- Al_ad on free-standing puckered single-layer SnSe: rev-vdW-DF2 (remark: a carrier spreads over the cell; its spin or shape changed in this method; not checked against measurements) formation energy when neutral (from fcc Al) 1.50 eV
- Ta on W's site in free-standing monolayer WS2 (2H) under 4% biaxial tension: hybrid DFT (HSE06) (remark: a lower bound, as the guest's own compounds aren't counted; not checked against measurements) formation energy when neutral (W-rich, with Ta from bcc Ta) -1.16 eV, formation energy when neutral (S-rich, with Ta from bcc Ta) -3.75 eV
- substitutional C at one Te site next to a vacant Te site in the same Te plane of freestanding single-layer 2H-MoTe2: rev-vdW-DF2 (remark: not checked against measurements) formation energy when neutral (from graphite and solid Te) 4.70 eV
- Ag_Mo in free-standing monolayer 2H-MoSe2: hybrid DFT (HSE06) (remark: a lower bound, as the guest's own compounds aren't counted; not checked against measurements) formation energy when neutral (Mo-rich, with Ag from fcc Ag) 5.99 eV, formation energy when neutral (Se-rich, with Ag from fcc Ag) 3.69 eV